According to DFT-r2SCAN, Ca₂Pd₄CuGa₃ [No. 115] has a perceptual lightness L* of 84, a colour parameter a* of 1, a CIELAB yellow-blue coordinate b* of 10 and a chroma in the CIE L*a*b* colour space of 10.
At the DFT-r2SCAN level, Ti₂VMo₅ [No. 139] shows a Ti 3d partial density of states at the Fermi level per eV per Ti atom of 1.09, a V 3d partial density of states at the Fermi level per eV per V atom of 0.99 and a Mo 4d partial density of states at the Fermi level per eV per Mo atom of 0.84.
At the DFT-r2SCAN level, BaMnPdAs2 [I-4m2] shows a Ba 5d partial density of states at the Fermi level per eV per Ba atom of 0.27, a Mn 3d partial density of states at the Fermi level per eV per Mn atom of 0.35, a Pd 4d partial density of states at the Fermi level per eV per Pd atom of 0.46, an As 4s partial density of states at the Fermi level per eV per As atom of 0.016 and an As 4p partial density of states at the Fermi level per eV per As atom of 0.52.
At the DFT-r2SCAN level, TiNiAl₂ [No. 123] shows a formation energy of -0.58 eV/atom.